First-principles data

Formula; Space group; Functional; Remark; Energy of formation [eV per atom]; observed
SnSiO4; Pnc2; PBE+D3; doubtful: it includes the strain energy of another functional's geometry; -1.9; -
Ba5CdO6; Pmmm; PBE+D3; doubtful: it includes the strain energy of another functional's geometry; -2.3; -
cubic La2O3; Ia-3; AM05; doubtful: it includes the strain energy of another functional's geometry; -3.5; La2O3 (A-type, P-3m1): formation enthalpy = -1793.7 kJ/mol (298 K)
Pb5SeTe4; I4/mmm; r2SCAN+rVV10; doubtful: it includes the strain energy of another functional's geometry; -0.5; -